Calculated properties

r²SCAN+rVV10 gives a free-standing (001) film of 8 cation layers cut from polar orthorhombic (Pca21) HfO2 (polar axis c, with 1 × (F⁻ added on the positive face and O replaced by F on the negative face) per 26 Å² cell) (remark: not checked against measurements; the k-mesh can miss a band edge) an electron affinity (from the bulk band edge, polarization's positive face) of 1.84 eV and an electron affinity (from the bulk band edge, polarization's negative face) of 2.61 eV.
PBE0-D3(BJ) gives the gas-phase reaction BF3(PH3) → BF3 + PH3 (remark: this method missed its lab check; a ligand is only loosely held) a bond dissociation enthalpy at 298 K of 11.4 kJ/mol and a reaction entropy at 298 K and 1 bar of 108 J/(mol K).